Computed values

* Si: the Si(001) surface with 4 O and 1 H added, structure fc13f3: PBEsol energy relative to the starting structure -6.06 eV